Computed values

When PdPt6B3 in P1 is calculated with DFT-r2SCAN, the electric field gradient Vzz at Pd is 8.15 ×10²¹ V/m², the η of the EFG at Pd is 0.24, the absolute value of the nuclear quadrupole coupling constant of palladium is 130 MHz and the highest Pd NQR frequency is 38.6 MHz.
When C6H10CuN8O6 in P-1 is calculated with r2SCAN+rVV10, the electric field gradient Vzz at Cu is 2.25 ×10²¹ V/m², the η of the EFG at Cu is 0.40, the absolute value of the nuclear quadrupole coupling constant of copper is 12.0 MHz and the highest Cu NQR frequency is 6.15 MHz.
When BaSrPt₄Sn₂ in P6̄m2 is calculated with DFT-r2SCAN, the electric field gradient Vzz at Ba is -16.2 ×10²¹ V/m², the η of the EFG at Ba is 0.00, the absolute value of the nuclear quadrupole coupling constant of barium is 92.3 MHz, the highest Ba NQR frequency is 46.1 MHz, the electric field gradient Vzz at Sr is -7.13 ×10²¹ V/m² and the η of the EFG at Sr is 0.00.
When Cs₄AgAuAs₂ in C2/m is calculated with r2SCAN+rVV10, the electric field gradient Vzz at Cs is -6.93 ×10²¹ V/m², the η of the EFG at Cs is 0.20, the absolute value of the nuclear quadrupole coupling constant of cesium is 0.574 MHz, the highest Cs NQR frequency is 0.123 MHz, the electric field gradient Vzz at Ag is -22.6 ×10²¹ V/m² and the η of the EFG at Ag is 0.05.
When Hf3Co2Ni in Cmmm is calculated with DFT-r2SCAN, the electric field gradient Vzz at Co is -0.20 ×10²¹ V/m², the η of the EFG at Co is 0.90, the absolute value of the nuclear quadrupole coupling constant of cobalt is 1.99 MHz, the highest Co NQR frequency is 0.388 MHz, the electric field gradient Vzz at Ni is -0.45 ×10²¹ V/m² and the η of the EFG at Ni is 0.02.
When LaPd2Si in Cmcm is calculated with DFT-r2SCAN, the electric field gradient Vzz at La is 17.3 ×10²¹ V/m², the η of the EFG at La is 0.06, the absolute value of the nuclear quadrupole coupling constant of lanthanum is 86.0 MHz, the highest La NQR frequency is 18.4 MHz, the electric field gradient Vzz at Pd is -4.85 ×10²¹ V/m² and the η of the EFG at Pd is 0.66.
We ran DFT-r2SCAN on TiW6Cr in P4/mmm and found that its electric field gradient Vzz at Ti is 0.50 ×10²¹ V/m², its η of the EFG at Ti is 0.00, its absolute value of the nuclear quadrupole coupling constant of titanium is 3.00 MHz and its highest Ti NQR frequency is 0.642 MHz.
When Ba₂PdPtCu₆ in R3̄m is calculated with DFT-r2SCAN, the electric field gradient Vzz at Ba is -8.27 ×10²¹ V/m², the η of the EFG at Ba is 0.00, the absolute value of the nuclear quadrupole coupling constant of barium is 47.2 MHz, the highest Ba NQR frequency is 23.6 MHz, the electric field gradient Vzz at Cu is -7.34 ×10²¹ V/m² and the η of the EFG at Cu is 0.72.
We ran r2SCAN+rVV10 on CsFeZrSe₃ in P2₁/m and found that its electric field gradient Vzz at Zr is 2.03 ×10²¹ V/m², its η of the EFG at Zr is 0.44, its absolute value of the nuclear quadrupole coupling constant of zirconium is 8.63 MHz and its highest Zr NQR frequency is 2.50 MHz.
When RbMgAlS3 in Cmcm is calculated with DFT-r2SCAN, the electric field gradient Vzz at Rb is 3.49 ×10²¹ V/m², the η of the EFG at Rb is 0.62, the absolute value of the nuclear quadrupole coupling constant of rubidium is 11.3 MHz, the highest Rb NQR frequency is 5.98 MHz, the electric field gradient Vzz at Mg is 1.45 ×10²¹ V/m² and the η of the EFG at Mg is 0.10.
We ran DFT-r2SCAN on Na₄CdTeO₆ in C2 and found that its electric field gradient Vzz at Cd is 7.98 ×10²¹ V/m², its η of the EFG at Cd is 0.22, its electric field gradient Vzz at Te is -2.65 ×10²¹ V/m² and its η of the EFG at Te is 0.01.
We ran r2SCAN+U on Bi2FeSnO6 in P21/c and found that its electric field gradient Vzz at Sn is 3.46 ×10²¹ V/m² and its η of the EFG at Sn is 0.47.